formula & space group & functional & pure quadrupole resonance frequency of ⁷Li [MHz] & ⁷Li quadrupolar coupling constant [MHz] \\
\hline
rhombohedral MoRa$_2$Li$_2$O$_6$ & R$\bar{3}$m, no. 166 & r2SCAN & 0.271 & 0.543 \\
monoclinic BeLiH$_3$ & C2, no. 5 & r2SCAN & 0.012 & 0.023 \\